compound & system & method & remark & result \\
\hline
an O vacancy with added H and F near the interface of amorphous HfO2 on amorphous InGaZnO4 & 0.0 Å into the amorphous HfO2 from interface 1 & DFT (r2SCAN) & one site in one model; includes a wider rearrangement of the stack; a lower structure may be missing; not checked against measurements & reaction energy for passivation with H$_{2}$ and F$_{2}$ molecules as sources and sinks of atoms (negative if exothermic), E$_{F}$ at mid-gap of amorphous InGaZnO$_{4}$ -4.81 eV; passivation reaction energy (negative if exothermic) from HF, Fermi level at mid-gap of amorphous InGaZnO$_{4}$ -1.99 eV \\
regular Si-Si bond with added H and F near the interface of SiO2 on Si0.75Ge0.25(001) strained to Si & 1.6 Å from interface 1 on the Si$_{0.75}$Ge$_{0.25}$ side & DFT (r2SCAN) & one site in one model; its depth differs with its charge; not checked against measurements & energy of the passivation reaction with H$_{2}$ and F$_{2}$ molecules as atom reservoirs, Fermi level at the mid-gap of Si$_{0.75}$Ge$_{0.25}$, exothermic < 0 -3.90 eV; passivation reaction energy (negative if exothermic) from HF (Fermi level at mid-gap of Si0.75Ge0.25) -1.08 eV \\